[DFT (PBEsol)] NaLa2C3O9F [No. 187], B replacing C (site 1 of 2), 1 in 9: net spin magnetisation per cell = 0.914 Bohr magnetons, max. atomic spin moment m_s = 0.152 Bohr magnetons
[PBEsol+SOC] tetragonal scheelite bismuth vanadate, Ru replacing vanadium, 1 in 4 (remark: doubtful: the moment doesn't fit the electron count, so bands are partly filled on this k-mesh): net spin magnetisation per cell = 1.647 Bohr magnetons, max. atomic spin moment m_s = 0.983 Bohr magnetons, maximum on-site orbital magnetic moment (absolute value) = 0.036 Bohr magnetons
[optB88-vdW] Mg2Cd5HgTe8 [Cm], Sb substituting for Te (site 4 of 6), 6.25% Sb (remark: doubtful: the moment doesn't fit the electron count, so bands are partly filled on this k-mesh): net spin magnetisation per cell = 0.553 Bohr magnetons, max. atomic spin moment m_s = 0.207 Bohr magnetons
[DFT (PBEsol)] double perovskite Ca2ScOsO6, Y replacing Sc, 1 in 4 (remark: not the ground state; doubtful): net spin magnetisation per cell = 11.79 Bohr magnetons
[SCAN+rVV10] YZnGeN3 [Cc], neutral Zn vacancy, 36-atom cell: net spin magnetisation per cell = 2 Bohr magnetons, max. atomic spin moment m_s = 0.548 Bohr magnetons
[SCAN+rVV10] beta-strontium orthosilicate [No. 14], Rb replacing Sr (8-fold site), 1 in 8: net spin magnetisation per cell = 0.999 Bohr magnetons, max. atomic spin moment m_s = 0.200 Bohr magnetons
[DFT (PBEsol)] KPtO6I [No. 149], F replacing O, 1 in 18: net spin magnetisation per cell = 1 Bohr magnetons, max. atomic spin moment m_s = 0.189 Bohr magnetons
[r2SCAN meta-GGA] Ca2MoN3 [No. 2], C replacing N (site 2 of 3), 1 in 18: net spin magnetisation per cell = 1 Bohr magnetons, max. atomic spin moment m_s = 0.178 Bohr magnetons
[r2SCAN meta-GGA] KNaWO2F4 [No. 129], neutral O vacancy (site 1 of 2), 36-atom cell: net spin magnetisation per cell = 2 Bohr magnetons, max. atomic spin moment m_s = 0.421 Bohr magnetons
[rVV10] tetragonal lead(II) oxide, Mn replacing Pb, 1 in 16 (remark: doubtful: the moment doesn't fit the electron count, so bands are partly filled on this k-mesh): net spin magnetisation per cell = 3.148 Bohr magnetons, max. atomic spin moment m_s = 2.787 Bohr magnetons
[LDA+U] Mg2CuInSe4 [Cm], neutral In vacancy, 32-atom cell (remark: doubtful: the moment doesn't fit the electron count, so bands are partly filled on this k-mesh): net spin magnetisation per cell = 0.643 Bohr magnetons, max. atomic spin moment m_s = 0.084 Bohr magnetons
[AK13] IGZO [No. 160], Hg replacing In, 1 in 4: net spin magnetisation per cell = 1 Bohr magnetons, max. atomic spin moment m_s = 0.148 Bohr magnetons